{"formula": "CsF6Sb", "sg": "R-3", "case": "(11-20) surface plane, 4.1 Å film", "xc": "HSE06@PBE", "electron affinity [eV]": 3.43}
{"formula": "alpha-Sn", "sg": "Fd-3m", "case": "(111) surface plane, 11.3 Å film, hydrogen-capped", "xc": "PBE", "electron affinity [eV]": 4.33}
{"formula": "AlLiS2", "sg": "R3m", "case": "(11-20) surface plane, 5.7 Å film", "xc": "HSE06@PBE", "electron affinity [eV]": 3.77}
{"formula": "LiORb", "sg": "P6_3/mmc", "case": "(11-20) surface plane, 3.4 Å film", "xc": "PBE+D3(BJ)", "electron affinity [eV]": 1.07}
{"formula": "Si2GeP3", "case": "sheet", "xc": "PBEsol", "remark": "doubtful: the result may have an error that comes from the set-up or the analysis", "electron affinity [eV]": 4.06}
{"formula": "AsF6Rb", "sg": "R-3", "case": "(11-20) surface plane, 7.6 Å film", "xc": "LAK", "electron affinity [eV]": 3.25}
{"formula": "BiS3Sb3Te3", "sg": "Cm", "case": "two-dimensional crystal, 2 layers", "xc": "r2SCAN", "remark": "doubtful", "electron affinity [eV]": 4.81}
{"formula": "orthorhombic LaGaO3", "sg": "Pnma", "case": "(100) surface, 8.3 Å film", "xc": "PBEsol", "electron affinity [eV]": 3.36}
{"formula": "SSeW", "sg": "R3m", "case": "two-dimensional crystal, 1 layer", "xc": "vdW-DF-cx", "remark": "doubtful", "electron affinity [eV]": 3.39}
{"formula": "S4SnZr", "sg": "P2/m", "case": "two-dimensional crystal, 2 layers", "xc": "optB86b-vdW", "electron affinity [eV]": 6.50}
{"formula": "zincite (OZn)", "case": "(10-10) surface plane, 5.7 Å film", "xc": "r2SCAN", "electron affinity [eV]": 4.39, "experimental value": "electron affinity 4.6 eV (single crystal, (10-10) face, sputtered and annealed, extrapolated to time zero after annealing, ARUPS)"}
{"formula": "zinc-blende GeSi", "case": "(110) surface plane, 15.7 Å film, hydrogen-capped", "xc": "PBE", "electron affinity [eV]": 3.56}
{"formula": "CaCuP", "sg": "P63/mmc", "case": "(11-20) surface, 4.0 Å film", "xc": "PBE", "electron affinity [eV]": 2.89}
{"formula": "ferroelectric LiO3Ta", "sg": "R3c", "case": "(11-20) surface plane, 10.3 Å film", "xc": "PBE", "electron affinity [eV]": 3.40}
{"formula": "cinnabar HgTe", "case": "(10-10) surface plane, 10.4 Å film", "xc": "HSE06@PBE", "electron affinity [eV]": 4.21, "experimental value": "HgTe (F-43m): electron affinity 5.5 eV"}
{"formula": "Pt2S2SeSnTe3", "case": "two-dimensional crystal", "xc": "PBEsol", "remark": "doubtful", "electron affinity [eV]": 4.18}
{"formula": "4H-CSi", "sg": "P6_3mc", "case": "(10-10) surface plane, 10.7 Å film, hydrogen-capped", "xc": "LDA", "electron affinity [eV]": 2.59}
{"formula": "BaNaP", "sg": "P-62m", "case": "(10-10) surface plane, 20.4 Å film", "xc": "PW91", "electron affinity [eV]": 0.87}
{"formula": "orthorhombic perovskite F3MgNa", "case": "(100) surface plane, 8.2 Å film", "xc": "PBE", "electron affinity [eV]": 1.90}
{"formula": "S2Ti", "sg": "P6_3/mmc", "case": "two-dimensional crystal, 1 layer", "xc": "rVV10", "electron affinity [eV]": 6.09}
{"formula": "Br6CdGe", "sg": "R3", "case": "two-dimensional crystal, 2 layers", "xc": "HSE06@PBE", "electron affinity [eV]": 5.21}
{"formula": "γ-GaSe", "sg": "R3m", "case": "sheet, 2 layers", "xc": "PBE+D3(BJ)", "electron affinity [eV]": 3.99, "experimental value": "GaSe (phase not stated): electron affinity 3.35 eV"}
{"formula": "O4Pt4S3Se", "sg": "P3m1", "case": "two-dimensional crystal, 1 layer", "xc": "PBE", "remark": "doubtful", "electron affinity [eV]": 4.20}
{"formula": "FeB-type LaSi", "case": "(010) surface plane, 4.0 Å film", "xc": "PBE", "electron affinity [eV]": 2.28}
{"formula": "BiSb3Te6", "sg": "Pm", "case": "two-dimensional crystal, 1 layer", "xc": "PBEsol+D3", "electron affinity [eV]": 4.27}
{"formula": "HfS6Zr2", "sg": "P-3m1", "case": "(11-20) surface plane, 4.7 Å film", "xc": "PBEsol", "electron affinity [eV]": 5.02}
{"formula": "rutile F2Mg", "case": "(001) surface plane, 7.6 Å film", "xc": "r2SCAN", "electron affinity [eV]": 1.35}
{"formula": "BrGe2P", "case": "iodine substituting for bromine (I_Br) in a sheet, 1 in 8", "xc": "PBEsol", "remark": "doubtful", "electron affinity [eV]": 4.20}
{"formula": "Al5As4P", "sg": "R3m", "case": "(11-20) surface plane, 4.0 Å film", "xc": "PBEsol", "electron affinity [eV]": 3.60}
{"formula": "HfO4Zr", "sg": "Pmmn", "case": "(100) surface plane, 7.1 Å film", "xc": "PBE", "electron affinity [eV]": 2.21}
{"formula": "ClScTe", "case": "silicon substituting for scandium (Si_Sc) in a sheet, under +1% of biaxial strain in its plane, 8.33% Si", "xc": "PBE", "remark": "doubtful", "electron affinity [eV]": 4.16}
{"formula": "AsGeSe", "sg": "Pnna", "case": "two-dimensional crystal, 2 layers", "xc": "HSE06", "electron affinity [eV]": 3.70}